r²SCAN+rVV10 gives ZrO₂(NO₂) (Pmmn, orthorhombic) a calculated minimum vertical gap between the valence and conduction bands of 1.92 eV.

r²SCAN+U gives Ti₂WO₆ (P2₁/m, monoclinic) a calculated minimum vertical gap between the valence and conduction bands of 1.50 eV.

r2SCAN meta-GGA predicts that Ta₂ON₂ (Pca2₁, orthorhombic) has a calculated minimum vertical gap between the valence and conduction bands of 0.73 eV.

HSE06 hybrid DFT gives W5O12 (P213) a calculated minimum vertical gap between the valence and conduction bands of 1.50 eV, a mass density of 5.71 g/cm³ and a decomposition energy (negative if stable) of 126 meV/atom.